bixbyite indium oxide [Ia-3, #206], nitrogen interstitial defect (N_i), charge +1, spin 1, about C1 symmetry, nucleus: In with 5 O at 2.07 to 2.22 Å and 1 N at 2.42 Å, 2.42 Å from the atom with the most spin by DD-PBE0 on HSE06 geometries -> quadrupole coupling eQVzz/h of ¹¹⁵In 138 MHz, net spin on the atom (in its Voronoi cell) 0.019 electrons